With HSE06 hybrid DFT, we obtain for Ba4PdSI2 in P2/m, #10 a computed band gap of 0.00 eV.
Calculations on K2CeHfS4 (potassium cerium hafnium sulfide) in P2/m, #10 with r2SCAN+rVV10 yield a computed band gap of 0.00 eV.
Calculations on VF4 in C2/m with HSE06 hybrid DFT yield a computed band gap of 4.07 eV.
With HSE06 hybrid DFT, we obtain for LiAg4Cl5 (lithium silver chloride) in P3m1, #156 a computed band gap of 2.50 eV.
With r2SCAN meta-GGA, we obtain for the Y-Ru-Ir-In compound Y2RuIrIn in Imm2, #44 a computed band gap of 0.00 eV.
Calculations on Au8Sb (gold antimonide) in I4/mmm, #139 with r2SCAN meta-GGA yield a computed band gap of 0.00 eV.
With HSE06 hybrid DFT, we obtain for AgCuCd2F8 (silver copper cadmium fluoride) in P-1, #2 a computed band gap of 3.04 eV.
Calculations on the Ni-Rh-Al compound Ni3RhAl4 in P4/mmm, #123 with r2SCAN meta-GGA yield a computed band gap of 0.00 eV.
With HSE06 hybrid DFT, we obtain for Pb2CdSnCl8 (lead cadmium tin chloride) in P2/m, #10 a computed band gap of 3.47 eV.
With HSE06 hybrid DFT, we obtain for CdTcO4I in C2/m, #12 a computed band gap of 2.19 eV.
Calculations on AcNpO4 (actinium neptunium oxide) in C2/c, #15 with HSE06 hybrid DFT yield a computed band gap of 2.88 eV.
Calculations on NaPr2OsO6 in P21/c with HSE06 hybrid DFT (remark: 4f levels left out) yield a computed band gap of 2.74 eV.
Calculations on InGa2SnS6 (indium gallium tin sulfide) in C2/c, #15 with HSE06 hybrid DFT yield a computed band gap of 0.00 eV.
Calculations on HoMnTeO6 in C2/c, #15 with HSE06 hybrid DFT (remark: 4f levels left out) yield a computed band gap of 3.18 eV.
Calculations on InSn2I5 (indium tin iodide) in I4/mcm, #140 with r2SCAN+rVV10 yield a computed band gap of 1.45 eV.
Calculations on CaZnHf2N4 in Cmcm with HSE06 hybrid DFT yield a computed band gap of 1.59 eV.
With r2SCAN+rVV10, we obtain for KNaNp2Br8 (potassium sodium neptunium bromide) in P-1, #2 a computed band gap of 1.71 eV.
Calculations on Na3Li3CrBr8 (sodium lithium chromium bromide) in C2/m, #12 with HSE06 hybrid DFT yield a computed band gap of 2.66 eV.
Calculations on Ni2CrSe3 in P21/m with HSE06 hybrid DFT yield a computed band gap of 0.00 eV.
With HSE06 hybrid DFT, we obtain for PrGdZn2As2O2 in P4mm (remark: 4f levels left out) a computed band gap of 1.67 eV.
With HSE06 hybrid DFT, we obtain for C16H10CuN12 in P-1, #2 a computed band gap of 3.53 eV.
Calculations on C11H11ClNO5Re in Pc, #7 with HSE06 hybrid DFT yield a computed band gap of 3.81 eV.
Calculations on Na2Si2O5 in Pbcn with HSE06 hybrid DFT yield a computed band gap of 6.32 eV.
With HSE06 hybrid DFT, we obtain for CsRbSiO3 in C2/m, #12 a computed band gap of 5.58 eV.
Calculations on Ni3PtSi2 (nickel platinum silicide) in P4mm, #99 with HSE06 hybrid DFT yield a computed band gap of 0.00 eV.
With HSE06 hybrid DFT, we obtain for C16H26Cl2N2O16 in P-1, #2 a computed band gap of 3.89 eV.
Calculations on C16H20MnN8O6 in P-1, #2 with HSE06 hybrid DFT yield a computed band gap of 1.84 eV.
Calculations on KGeAs in P63mc, #186 with HSE06 hybrid DFT yield a computed band gap of 0.92 eV.
Calculations on the Mn-Fe compound Mn3Fe2 in R-3m, #166 with r2SCAN meta-GGA yield a computed band gap of 0.00 eV.
With HSE06 hybrid DFT, we obtain for Nb3SeS3 in P63/m, #176 a computed band gap of 0.00 eV.
Calculations on (NH4)2ReBr6 in Fm-3m, #225 with HSE06 hybrid DFT yield a computed band gap of 2.50 eV.
Calculations on Tl2DyBiS4 (thallium dysprosium bismuth sulfide) in P2/m, #10 with HSE06 hybrid DFT (remark: 4f levels left out) yield a computed band gap of 1.29 eV.